First-principles data

compound  symmetry  system  method  remark  result
Cd1 Mg1 Se4 Zn2  I-42m  -  r2SCAN+rVV10  no self-trapped carrier was found  E<sub>ST</sub>(h⁺) 0.00 eV
N2 Nb3 (11-26)  R-3c  -  r²SCAN  -  γ<sub>surf</sub> 2.5 J m⁻²
ZnGaPbSb3  Imm2  -  r2SCAN+rVV10  -  G-modulus 23 GPa; Young's modulus E 61 GPa
Cd1 Ni2 O4  I4<sub>1</sub>/amd  -  r2SCAN+U+rVV10  -  max. atomic moment 1.02 μB; volume magnetization μ<sub>0M</sub> 0.31 T; E(lowest non-FM order) − E(FM) 2 meV per magnetic atom
Hf1 N16 Ti7 Zn8  P1  -  r2SCANh  -  theoretical band gap E<sub>g</sub> 3.5 eV
Hf1 N6 Nb3  P2<sub>1</sub>/m  -  the RPA on formation and cohesion (on r2SCAN's orbitals)  -  RPA formation energy -1.07 eV atom⁻¹; RPA atomization energy per atom 6.65 eV atom⁻¹
TaON  C2/m  neutral N vacancy  r²SCAN  -  ΔM<sub>tot</sub> per vacancy 0.00 μB
Sc4Mg3Cu  P4/mmm  -  r²SCAN  -  atomic volume 22 A^3/atom
Ga7 Sr8  P2<sub>1</sub>3  -  r²SCAN  -  incompressibility 31 GPa
Mg4 S1 Se2 Te1  P-4m2  -  r2SCAN+rVV10  -  theoretical density 3.22 g/cm^3; decomposition energy (negative if stable) 48 meV atom⁻¹; cohesion energy 3.65 eV atom⁻¹
LaBi3S6  P21/m  -  G0W0@r2SCAN (with r2SCAN's spin-orbit coupling added)  -  theoretical minimum direct band gap (G0W0+SOC) 1.56 eV; theoretical G₀W₀+SOC gap difference E<sub>g</sub>(direct) − E<sub>g</sub>(fundamental) 0.14 eV
MnSeO3  P21/c  -  r2SCAN+U  -  surface oxygen vacancy formation energy 2.62 eV
Lu(SeO3)F  P21/m  -  HSE  -  atomic volume 16 A^3/atom
NaSr2Ga7  C222  (001) surface  r²SCAN  -  γ<sub>surf</sub> 0.6 J m⁻²
Li3 Ni4 O8 Sb1  C2/m  -  r2SCAN+rVV10  -  enthalpy of formation -1.6 eV atom⁻¹
Ca1 Cu1 O2  P4/mmm  temperature: 300  Boltzmann equation in PET-OMat, on a structure that the potential relaxed and DFT didn't  -  MLIP-BTE average phonon linewidth normalized by frequency at 300 K 4.72 %; off-diagonal share of the lattice thermal conductivity at 300 K in an MLIP-based BTE calculation 5.15 %; 4-phonon scattering normalised by total scattering for heat-transporting modes at 300 K (phonon Boltzmann equation, MLFF) 17.7 %; MLIP-BTE mean free path Λ<sub>50</sub> at 50% thermal conductivity accumulation at 300 K 8.2 nm
La4Zn3Bi8  I-42m  (101) surface  r2SCAN+rVV10  -  vacuum work function 3.8 eV
Pt7 S8 Sn8 W1  P1  -  r²SCAN  -  enthalpy of formation -0.5 eV atom⁻¹
Fe3 Ga4 V9  Pm  dilute limit of Cu doping  r²SCAN  -  Cu solution enthalpy 0.28 eV; copper solution energy E<sub>sol</sub> at saturation 0.31 eV; Cu-induced volume change per dopant atom -0.7 Å^3; solution enthalpy difference (at saturation minus from the element) 0.02 eV
Gd3 In1 O6  Ia-3  -  r²SCAN  -  atomic volume 15 A^3/atom
Zr2InN  P63/mmc  -  r2SCAN+rVV10  -  atomic volume 17 A^3/atom
Al5 C3 N1  P6<sub>3</sub>/mmc  -  G0W0@r2SCAN  -  theoretical minimum direct band gap (G0W0+SOC) 3.40 eV; theoretical G₀W₀+SOC gap difference E<sub>g</sub>(direct) − E<sub>g</sub>(fundamental) 0.74 eV
As1 Mg1 P1 Si1  I2<sub>1</sub>2<sub>1</sub>2<sub>1</sub>  interstitial sulfur atom  the study of a defect (r2SCAN, against HSE06's band edges)  -  defect formation energy E<sub>f</sub> (E<sub>F</sub> at midgap, most favorable chemical potentials) 2.88 eV; energy to form the interstitial from its elemental reservoir at a mid-gap Fermi level 0.87 eV
Sn3S4  P21/c  -  G0W0@r2SCAN (with r2SCAN's spin-orbit coupling added)  -  theoretical minimum direct band gap (G0W0+SOC) 1.57 eV; theoretical G₀W₀+SOC gap difference E<sub>g</sub>(direct) − E<sub>g</sub>(fundamental) 0.11 eV